According to RPBE on rescaled rev-vdW-DF2 geometries, substitutional Ga at the Ti site 4.0 Å below the Al-terminated Al3Ti(110) surface (remark: the same calculation in rev-vdW-DF2 missed its lab check on pure metals) has a substitution energy E_sub with GaH3 gas minus 3/2 H2 as the Ga reservoir and solid Ti as the Ti reservoir of 0.56 eV.
According to r2SCAN+rVV10, a stack of MoS2, MoS2 and WS2 (bottom to top) in AbA BcB CaC stacking (stacking listed bottom to top, anions in uppercase, layers strained to a common in-plane lattice constant) (remark: not checked against measurements) has a vdW gap d_vdW between layers 1 and 2 from the bottom (atomic plane to atomic plane) of 3.102 Å and a vdW gap d_vdW between layers 2 and 3 from the bottom (atomic plane to atomic plane) of 3.122 Å.
According to LAK on r2SCAN geometries, an In atom (neighbours O at 2.04, 2.06, 2.11, 2.23 and 2.29 Å; nearest metal In at 3.19 Å; 2.81 Å from the defect) at interstitial H (charge 0; as H on metal; nearest metals In at 2.1 Å, In at 2.7 Å, In at 2.8 Å, Zn at 3.0 Å and In at 3.4 Å) in amorphous InGaZnO4 of low density (5.53 g/cm³) (remark: a learned potential made the glass; the isotropic part lacks core polarization; this form is never the stable one in HSE06) has an isotropic hyperfine parameter a for In-115 of -58.7 MHz, a ¹¹⁵In hyperfine coupling tensor principal component (smallest in magnitude) of -56.4 MHz, an intermediate-magnitude principal value of the ¹¹⁵In hyperfine tensor of -59.8 MHz and a principal hyperfine parameter A_ii of ¹¹⁵In (largest in magnitude) of -60.0 MHz.
At the PBEsol on r2SCAN geometries level, shear displacement of 1/2[1-10] across the (110) slip plane in cubic AlN (F-43m, #216) (remark: not checked against measurements) shows an unstable stacking-fault energy, relaxed only along the normal of 3142 mJ/m².
At the r2SCAN ΔSCF on r2SCAN+rVV10 geometries level, a Cl atom (in ClSi; bonded to Si) of reacted SiH3Cl (split into ClSi (on Ir) and 3 × H (on Ir)) on clean Ir(111) (adsorption density 0.98 nm⁻²) (remark: its lab check passed, but had no case like this; other products may be lower) shows a Cl 2p3/2 core-electron binding energy (CEBE) from E_F on a scale anchored to one measured line of 199.60 eV.
At the r2SCAN+rVV10 level, lone nickel adatom on suspended monolayer 1H-WSe2 with one oxygen dopant replacing an Se atom of the upper face (deposited from above, final relaxed position, 81 atoms in the periodic sheet) shows an absolute HOMO level on the vacuum scale, atom side of -4.89 eV and a bottom empty electronic level, measured from the vacuum level on the side where the atom sits of -3.60 eV.
At the RPBE on rescaled rev-vdW-DF2 geometries level, the N_Ir defect 2.3 Å beneath the Al/Ir-terminated (110) surface of IrAl (relaxed N position: off-site) (remark: the same calculation in rev-vdW-DF2 missed its lab check on pure metals) shows a substitution energy E_sub with NH3 gas minus 3/2 H2 as the N reservoir and solid Ir as the Ir reservoir of 3.77 eV and a segregation energy ΔE_seg referenced to a like site 4.4 Å beneath the surface (negative values favour this site) of -0.38 eV.
According to r²SCAN, the point defect Ir_Si in beta-Si3N4 (P63/m, #176) (spin-polarized, total moment 1 μB at charge state -4 and 0 μB at charge state -5) (remark: an unsure charge correction; this method missed its lab check) has a trap level E_t − E_v (5-/4-) of 4.80 eV and a trap depth E_c − E_t (5-/4-) of 0.19 eV.